Calculated properties

* TiC (space group Fm-3m), Pt migration by the interstitial mechanism: r2SCAN Bader charge of Pt (in the lowest state) -0.86 e, magnetic moment of Pt (in the lowest state) 0.0 μB, relaxation volume (in the lowest state) 23.4 Å³, shortest Pt-C distance (in the lowest state) 2.06 Å, shortest Pt-Ti distance (in the lowest state) 2.39 Å
* TaC (space group Fm-3m), $\mathrm{Pt_{C}}$ center: r2SCAN Bader charge of Pt -1.40 e, magnetic moment of Pt 0.0 μB, relaxation volume 15.4 Å³, shortest Pt-Ta distance 2.48 Å, shortest Pt-C distance 3.18 Å